Computed values

NbMoS3Se, 2D sheet; PW91; calculated Eg 0.00 eV
hcp Cu (space group P6_3/mmc), under 4.5 GPa pressure; DFT-PBEsol; calculated Eg 0.00 eV [measured: Cu (Fm-3m) at ambient pressure: band gap 0 eV (a metal, no gap)]
PbHf3Se8 (space group Cmmm), ε_[010] = +0.75%, uniaxial; RPBE; calculated Eg 0.00 eV
cubic BaZrO3 (space group Pm-3m), started as Amm2; DFT (LDA); calculated Eg 3.02 eV [measured: band gap 5.3 eV (cubic perovskite)]
BaCdSb2 (space group I4/mmm), -4.5% biaxial strain in the (001) plane; HSEsol; calculated Eg 0.00 eV
wurtzite MgS (space group P6_3mc), (0001) biaxial strain, ε = -0.8%; GW (G0W0 from PBE); calculated Eg 5.21 eV
CuAlI3Br (space group Cm); optB88-vdW; calculated Eg 0.60 eV
Cd4P6ICl (space group C2), (010) biaxial strain, ε = +0.8%; DFT (LDA); calculated Eg 1.01 eV
In2AlAs3 (space group P3m1), -3.6% uniaxial strain along [11-20]; B3LYP; calculated Eg 1.12 eV
LuSbPNF2 (space group Pm), +2.4% biaxial strain in the (010) plane; PBE+D4 (remark: doubtful: the gap is so narrow that the bands may be crossed or inverted); calculated Eg 0.03 eV
SiGe5N8 (space group Pm), (001) biaxial strain, ε = -0.8%; DFT (r2SCAN); calculated Eg 3.09 eV
YSc (space group P-6m2); DFT-PBEsol; calculated Eg 0.00 eV
tetragonal ZrO2; B3LYP; calculated Eg 5.98 eV [measured: band gap 5.8 eV (tetragonal)]
WS2, 2D sheet, uniaxially strained by +3% along a shortest lattice vector; PBE0@PBE; calculated Eg 2.74 eV
HfZr3O8 (space group Amm2); hybrid DFT (HSE06); calculated Eg 5.85 eV
In2Ga2SSe3 (space group P3m1), +1.5% uniaxial strain along [1-100], other dimensions held; HSE06@PBE; calculated Eg 0.88 eV